[HSE06 on r2SCAN+rVV10 geometries] monoclinic P21/c phase of ZrO2 with 3.12% of the O atoms removed for charge compensation and 6.25% of the cations replaced by Sr, layer by layer, in adjacent cation planes normal to the b axis of the ferroelectric phase, unstrained Zr30Sr2O62 supercell (remark: not checked against measurements): highest occupied energy level vs. that of the polar Pca2_1 polymorph, aligned on the anions = -0.18 eV, conduction band edge relative to that of the polar Pca21 phase, with levels aligned at the anions = -0.07 eV
[HSE06 on r2SCAN+rVV10 geometries] antipolar orthorhombic (Pbca) Hf0.5Zr0.5O2 with Ga on 3.12% of the cation sites and F on 1.56% of the anion sites, stress-free, one quasi-random Zr16Hf15GaO63F cell (remark: not checked against measurements): highest occupied energy level vs. that of the polar Pca2_1 polymorph, aligned on the anions = -0.11 eV, conduction band edge relative to that of the polar Pca21 phase, with levels aligned at the anions = -0.19 eV